At the DFT-r2SCAN level, BeHg<sub>3</sub>S<sub>2</sub>Se<sub>2</sub> in Fmm2 (-2% equibiaxial strain in (001)) shows a strain energy of 3.760 meV atom⁻¹ and an average in-plane normal stress (+ tensile, − compressive) of -1.274 GPa.
At the DFT-r2SCAN level, InGa2N3 in Imm2 (+1% biaxial strain in the (100) plane) shows a strain energy of 2.765 meV atom⁻¹ and an average in-plane normal stress (+ tensile, − compressive) of 3.640 GPa.
At the MS2 level, AlO<sub>4</sub>V in F-43m (-1% equibiaxial strain in (001)) shows a strain energy of 1.040 meV atom⁻¹ and an average in-plane normal stress (+ tensile, − compressive) of -0.767 GPa.
According to DFT-PBEsol, ordered LiTlS<sub>0.5</sub>Te<sub>1.5</sub> in C2 (+1% biaxial strain parallel to (001), zero out-of-plane strain) has a strain energy of 1.167 meV atom⁻¹ and an average in-plane normal stress (+ tensile, − compressive) of 0.602 GPa.
At the MACE-MPA-0 (machine-learned potential) level, ordered CuS<sub>0.25</sub>Se<sub>0.25</sub>Te<sub>0.5</sub> in P3m1 (+3% biaxial strain parallel to (10-10), zero out-of-plane strain) shows a strain energy of 14.40 meV atom⁻¹ and an average in-plane normal stress (+ tensile, − compressive) of 3.204 GPa.
At the r2SCAN+rVV10 level, hexagonal BN (+3.6% uniaxial deformation along [1-100]) shows a strain energy of 29.71 meV atom⁻¹ and a uniaxial stress (tension positive) of 29.99 GPa.
According to Stillinger-Weber (force field), Zn4SSe3 in Cm (-1% biaxial strain in the (001) plane) has a strain energy of 1.582 meV atom⁻¹ and an average in-plane normal stress (+ tensile, − compressive) of -1.162 GPa.
At the DFT-r2SCAN level, ordered In<sub>0.75</sub>Al<sub>0.25</sub>Sb<sub>0.75</sub>As<sub>0.25</sub> in Cm (-0.5% uniaxial deformation along [100]) shows a strain energy of 0.171 meV atom⁻¹ and a uniaxial stress (tension positive) of -0.349 GPa.
According to DFT-r2SCAN, MgO<sub>3</sub>Zn<sub>2</sub> in I-4m2 (+2% biaxial strain parallel to (001), zero out-of-plane strain) has a strain energy of 8.399 meV atom⁻¹ and an average in-plane normal stress (+ tensile, − compressive) of 5.610 GPa.
According to PET-OMat-S (machine-learned potential), InGaPSb in P3m1 (-3% biaxial strain in the (0001) plane, other dimensions held) has a strain energy of 15.53 meV atom⁻¹ and an average in-plane normal stress (+ tensile, − compressive) of -3.071 GPa.
According to DFT-r2SCAN, AgAt<sub>4</sub>In in I-4 (+1.6% biaxial strain parallel to (001), zero out-of-plane strain) has a strain energy of 0.978 meV atom⁻¹ and an average in-plane normal stress (+ tensile, − compressive) of 0.200 GPa.
According to PET-MAD-S 1.6 (machine-learned potential), ordered Cd<sub>0.5</sub>Hg<sub>0.25</sub>Zn<sub>0.25</sub>Se<sub>0.75</sub>S<sub>0.25</sub> in Pmm2 (-2.4% equibiaxial strain in (001)) has a strain energy of 5.035 meV atom⁻¹ and an average in-plane normal stress (+ tensile, − compressive) of -1.307 GPa.
According to DFT-r2SCAN, LiSc2TaO6 in R3 (+2.25% biaxial strain in the (0001) plane, other dimensions held) has a strain energy of 12.52 meV atom⁻¹ and an average in-plane normal stress (+ tensile, − compressive) of 7.402 GPa.
According to DFT-PBEsol, ordered K<sub>1.5</sub>Rb<sub>0.5</sub>GeAs<sub>2</sub> in Cm (+2% uniaxial deformation along [100]) has a strain energy of 1.127 meV atom⁻¹ and a uniaxial stress (tension positive) of 0.578 GPa.
At the MACE-MPA-0 (machine-learned potential) level, ILaNa<sub>2</sub>O<sub>6</sub> in R-3 (+2% equibiaxial strain in (11-20)) shows a strain energy of 5.031 meV atom⁻¹ and an average in-plane normal stress (+ tensile, − compressive) of 2.741 GPa.
At the DFT-PBEsol level, zinc-blende GaN (uniaxial ε_[111] = +3%, ε<sub>⊥</sub> = 0) shows a strain energy of 11.21 meV atom⁻¹ and a uniaxial stress (tension positive) of 11.10 GPa.
According to SevenNet-0 (machine-learned potential), Ba<sub>2</sub>F<sub>2</sub>Te<sub>2</sub>Zn in P-4m2 (+3.38% [001]/[100] shear strain) has a strain energy of 1.946 meV atom⁻¹ and a shear stress component of 0.669 GPa.
According to PBEsol+D3, K4H2ClBr in P2/m (+3% biaxial strain in the (001) plane, other dimensions held) has a strain energy of 4.636 meV atom⁻¹ and an average in-plane normal stress (+ tensile, − compressive) of 0.853 GPa.
At the rev-vdW-DF2 level, Ba<sub>2</sub>Br<sub>5</sub> in Ibam (-1.5% equibiaxial strain in (001)) shows a strain energy of 2.729 meV atom⁻¹ and an average in-plane normal stress (+ tensile, − compressive) of -0.901 GPa.
At the DFT-r2SCAN level, InAl2NAs2 in I-4m2 (+2% biaxial strain in the (001) plane) shows a strain energy of 6.613 meV atom⁻¹ and an average in-plane normal stress (+ tensile, − compressive) of 2.779 GPa.
According to PET-OMat-S (machine-learned potential), GeNi<sub>7</sub> in Fm-3m (+3.6% equibiaxial strain in (001)) has a strain energy of 13.79 meV atom⁻¹ and an average in-plane normal stress (+ tensile, − compressive) of 4.977 GPa.
According to rigid-ion Morse (force field), O<sub>8</sub>TiZn<sub>6</sub> in Fm-3m (+0.75% uniaxial deformation along [111]) has a strain energy of 0.455 meV atom⁻¹ and a uniaxial stress (tension positive) of 1.942 GPa.
According to DFT-r2SCAN, ordered AlSi<sub>0.25</sub>Ge<sub>0.75</sub>P in Cm (-2% equibiaxial strain in (001)) has a strain energy of 10.17 meV atom⁻¹ and an average in-plane normal stress (+ tensile, − compressive) of -3.938 GPa.
At the r2SCAN+D3(BJ) level, CaCl<sub>2</sub>N<sub>2</sub> in C2/m (+2.4% equibiaxial strain in (001)) shows a strain energy of 3.172 meV atom⁻¹ and an average in-plane normal stress (+ tensile, − compressive) of 0.803 GPa.
At the MACE-MPA-0+D3(BJ) (machine-learned potential) level, β-GaS in P6<sub>3</sub>/mmc (-2.25% uniaxial deformation along [0001]) shows a strain energy of 1.216 meV atom⁻¹ and a uniaxial stress (tension positive) of -0.879 GPa.
According to PET-OMAD-S (machine-learned potential), AsN<sub>6</sub>PZn<sub>4</sub> in Cm (+2% biaxial strain parallel to (010), zero out-of-plane strain) has a strain energy of 10.69 meV atom⁻¹ and an average in-plane normal stress (+ tensile, − compressive) of 7.491 GPa.
According to MACE-MPA-0 (machine-learned potential), Ge<sub>2</sub>NbSb<sub>2</sub>Zr in P4mm (-1% equibiaxial strain in (001)) has a strain energy of 3.638 meV atom⁻¹ and an average in-plane normal stress (+ tensile, − compressive) of -2.954 GPa.
At the DFT-PBEsol level, AsB<sub>2</sub>P in P-4m2 (-3.6% uniaxial deformation along [100]) shows a strain energy of 18.79 meV atom⁻¹ and a uniaxial stress (tension positive) of -13.74 GPa.
According to PET-MAD-S 1.6+D3(BJ) (machine-learned potential), ZnGa2GeN4 in I-42m (+3% biaxial strain in the (001) plane) has a strain energy of 14.64 meV atom⁻¹ and an average in-plane normal stress (+ tensile, − compressive) of 6.778 GPa.
At the DFT-r2SCAN level, FeSi-type RuSi in P213 (-2% biaxial strain in the (111) plane) shows a strain energy of 16.25 meV atom⁻¹ and an average in-plane normal stress (+ tensile, − compressive) of -10.05 GPa.
According to MACE-MPA-0 (machine-learned potential), Ba<sub>3</sub>O<sub>9</sub>Sc<sub>2</sub>Zr in P-3m1 (+3% equibiaxial strain in (11-20)) has a strain energy of 15.18 meV atom⁻¹ and an average in-plane normal stress (+ tensile, − compressive) of 5.101 GPa.
At the DFT-PBEsol level, CdHg<sub>5</sub>Te<sub>6</sub> in P3m1 (+0.8% uniaxial deformation along [0001]) shows a strain energy of 0.356 meV atom⁻¹ and a uniaxial stress (tension positive) of 0.424 GPa.